Computed values

compound & symmetry & functional & strongest infrared line [cm-1] & strongest infrared line's intensity [km/mol] & total infrared intensity [km/mol] & highest polar longitudinal frequency [cm-1] \\
\hline
Ba1 La2 O7 W1 & No. 14 & r2SCAN meta-GGA & 310 & 1789 & 12241 & 791 \\
Cl2 F1 Tb1 & No. 15 & r2SCAN meta-GGA & 428 & 283 & 1108 & 524 \\
Sr2ZnBiP & P21/m & r2SCAN+rVV10 and r2SCAN & 357 & 612 & 1798 & 386 \\
NiSn(PO4)2 & P21/m & r2SCAN+U and HSE06 & 871 & 1459 & 8283 & 1285 \\
Ba6 F26 Ni7 & No. 71 & r2SCAN+U and HSE06 & 423 & 1110 & 8373 & 512 \\
Be1 Mg1 O4 Zn2 & No. 121 & r2SCAN meta-GGA & 655 & 1540 & 4841 & 805 \\
LiSrCoF6 & P21/c & r2SCAN+U and HSE06 & 490 & 312 & 2483 & 612 \\
ZrW2O8 & P213 & r2SCAN meta-GGA & 733 & 5297 & 14795 & 1036 \\